Computed values

We ran DD-PBE0 on HSE06 geometries on B on Si's site next to F on O's site in HfSiO4 in I41/amd (charge +1, spin 1/2, about Cs symmetry, nucleus: Si with 4 O at 1.62 to 1.63 Å, 3.2 Å from the atom with the most spin) and found that its net spin within the atom's Voronoi cell is -0.001 electrons.
When a substitutional Ni impurity at the Sn site (Ni_Sn) in rutile SnO2 (charge -1, spin 3/2, about D2h symmetry, nucleus: Ni with 6 O at 2.00 to 2.03 Å, part of the defect and with the most spin) is calculated with HSE06 hybrid DFT (remark: the ground state is unsure), the net spin within the atom's Voronoi cell is 2.209 electrons, the s-orbital spin population in the atom's PAW sphere is 0.001 electrons, the N_p↑ − N_p↓ in the atom's PAW sphere is -0.005 electrons and the N_d↑ − N_d↓ in the atom's PAW sphere is 2.190 electrons.
When a vacancy of C next to a vacancy of C in C in Fd-3m (charge -1, spin 1/2, about Cs symmetry, nucleus: C with 4 C at 1.54 to 1.55 Å, 2.46 Å from the atom with the most spin, mean of 2 alike) is calculated with r2SCAN on HSE06 geometries (remark: may be spin-contaminated), the net spin within the atom's Voronoi cell is 0.027 electrons.
When Bi on Si's site in diamond cubic Si in Fd-3m (charge 0, spin 1/2, about Td symmetry, nucleus: Si with 3 Si at 2.33 Å and 1 Bi at 2.63 Å, with the most spin, mean of 4 alike) is calculated with HSE06 hybrid DFT (remark: the cell is far too small for this state), the net spin within the atom's Voronoi cell is 0.052 electrons, the s-orbital spin population in the atom's PAW sphere is 0.001 electrons, the N_p↑ − N_p↓ in the atom's PAW sphere is 0.016 electrons and the N_d↑ − N_d↓ in the atom's PAW sphere is 0.001 electrons.
We ran r2SCAN on HSE06 geometries on Ge on Al's site next to S on N's site in wurtzite AlN in P63mc (charge -1, spin 1/2, about Cs symmetry, nucleus: S with 3 Al at 2.18 to 2.20 Å and 1 Ge at 2.52 Å, part of the defect, 2.52 Å from the atom with the most spin) and found that its net spin within the atom's Voronoi cell is 0.132 electrons.
We ran PBEsol on HSE06 geometries on a pair made of a substitutional La impurity at the Hf site and a substitutional C impurity at the O site (La_Hf–C_O) in monoclinic HfO2 (charge -2, spin 1/2, on the O site with 4 Hf at a mean 2.20 Å, about C1 symmetry, nucleus: La with 6 O at 2.25 to 2.46 Å and 1 C at 2.37 Å, part of the defect, 2.37 Å from the atom with the most spin) and found that its net spin within the atom's Voronoi cell is 0.087 electrons.
When Hg on Ga's site in zinc-blende GaP in F-43m (charge 0, spin 1/2, about Cs symmetry, nucleus: Ga with 4 P at 2.33 to 2.37 Å, 2.33 Å from the atom with the most spin) is calculated with HSE06 hybrid DFT (remark: probably depends on the cell's size; sensitive to the k-mesh), the net spin within the atom's Voronoi cell is 0.000 electrons, the s-orbital spin population in the atom's PAW sphere is -0.002 electrons, the N_p↑ − N_p↓ in the atom's PAW sphere is -0.003 electrons and the N_d↑ − N_d↓ in the atom's PAW sphere is 0.006 electrons.
We ran PBEsol on HSE06 geometries on a substitutional Re impurity at the Si site (Re_Si) in beta-Si3N4 in P63/m (charge +1, spin 1, about Cs symmetry, nucleus: Si with 4 N at 1.72 to 1.74 Å, 3.09 Å from the atom with the most spin, mean of 2 alike) and found that its net spin within the atom's Voronoi cell is 0.018 electrons.
We ran PBEsol on HSE06 geometries on a substitutional Pt impurity at the Si site (Pt_Si) in 3C-SiC (3C polytype, charge +1, spin 1/2, about C1 symmetry, nucleus: Si with 4 C at 1.86 to 1.88 Å, 3.12 Å from the atom with the most spin) and found that its net spin within the atom's Voronoi cell is 0.018 electrons.
When Pd on Zn's site in wurtzite ZnO in P63mc (charge -1, spin 1/2, about Cs symmetry, nucleus: Pd with 3 O at 2.10 to 2.31 Å, part of the defect and with the most spin) is calculated with r2SCAN on HSE06 geometries, the net spin within the atom's Voronoi cell is 0.711 electrons.
When Mn on Zr's site in monoclinic ZrO2 in P21/c (charge -2, spin 5/2, about C1 symmetry, nucleus: Mn with 7 O at 2.09 to 2.45 Å, part of the defect and with the most spin) is calculated with r2SCAN on HSE06 geometries, the net spin within the atom's Voronoi cell is 4.612 electrons.
When a substitutional Cr impurity at the Ga site (Cr_Ga) in gallium arsenide GaAs (charge 0, spin 3/2, about C3v symmetry, nucleus: Cr with 4 As at 2.46 to 2.47 Å, part of the defect and with the most spin) is calculated with r2SCAN on HSE06 geometries, the net spin within the atom's Voronoi cell is 3.418 electrons.
When a pair made of a substitutional Si impurity at the Al site and a substitutional Cl impurity at the O site (Si_Al–Cl_O) in alpha-Al2O3 in R-3c (charge -1, spin 1/2, about C1 symmetry, nucleus: Si with 3 O at 1.84 to 2.03 Å, part of the defect and with the most spin) is calculated with r2SCAN on HSE06 geometries, the net spin within the atom's Voronoi cell is 0.550 electrons.
We ran PBEsol on HSE06 geometries on a pair made of S at a substitutional site and Ga at a substitutional site (S_Ge–Ga_Ge) in Ge (at the measured lattice, charge 0, spin 1/2, about C3v symmetry, nucleus: Ge with 4 Ge at 2.45 to 2.46 Å, 3.94 Å from the atom with the most spin, mean of 6 alike) (remark: the cell is far too small for this state; sensitive to the k-mesh) and found that its net spin within the atom's Voronoi cell is 0.014 electrons.
When a substitutional Au impurity at the Hf site (Au_Hf) in hafnium zirconium oxide HfZrO4 in Pc (polar orthorhombic phase, Hf and Zr in alternate (001) planes, charge 0, spin 1/2, about C1 symmetry, nucleus: Zr with 7 O at 2.02 to 2.26 Å, 2.13 Å from the atom with the most spin) is calculated with PBEsol on HSE06 geometries, the net spin within the atom's Voronoi cell is -0.004 electrons.
When Ir on Ti's site in rutile TiO2 in P42/mnm (charge +3, spin 1, about D2h symmetry, nucleus: Ti with 6 O at 1.91 to 2.09 Å, 3.65 Å from the atom with the most spin, mean of 4 alike) is calculated with r2SCAN on HSE06 geometries (remark: the ground state is unsure), the net spin within the atom's Voronoi cell is 0.001 electrons.